Calculated properties

1. half-Heusler yttrium platinum bismuthide, -1% axial strain in the [111] direction: PET-MAD-S 1.6+D3(BJ) (machine-learned potential) strain energy E_s 0.776 meV/atom, uniaxial stress (+ tensile, − compressive) -1.009 GPa